formula	space group	measured	functional	remark	energy of formation [eV per atom]
NiB	I4_1/amd	NiB (orthorhombic, Cmcm): formation enthalpy = -46.4 kJ/mol (298 K)	LDA	doubtful: it includes the strain energy of another functional's geometry	-0.3
LaPt4CuGa2	R-3m	-	HSE06	doubtful: it includes the strain energy of another functional's geometry	-0.9
Cs2CaZn2SeS3	Cm	-	vdW-DF-C09	-	-1.5
Ag4TeO4S	P2_13	-	HSE06	doubtful: it includes the strain energy of another functional's geometry	-0.8
CuAg6Pd5Sn4	Fmm2	-	SevenNet-0 (machine-learned potential)	-	-0.2
Sr2SnO4	P4_2/ncm	-	optB86b-vdW	doubtful: it includes the strain energy of another functional's geometry	-2.6
Sc3Rh4Zn	R-3m	-	HSE06	doubtful: it includes the strain energy of another functional's geometry	-1.2
InGaS2	P2_1/m	-	HSE06	-	-0.6
In2TeS5	P1	-	r2SCAN	-	-0.4
TiWNi2Si2	P2_1/m	-	optB86b-vdW	doubtful: it includes the strain energy of another functional's geometry	-0.6
Au5Cu3	P4/mmm	-	MACE-MPA-0 (machine-learned potential)	-	0.0
CaRhIrSn2	P4/nmm	-	HSE06	doubtful: it includes the strain energy of another functional's geometry	-0.7
TaMoNiAl	F-43m	-	HSE06	-	-0.2
Pt4AuCu	P4/mmm	-	AM05	doubtful: it includes the strain energy of another functional's geometry	0.0
CaAlSi	I4_1md	-	LDA	doubtful: it includes the strain energy of another functional's geometry	-0.4
Ag2TiTe3	Cmc2_1	-	r2SCAN	-	-0.4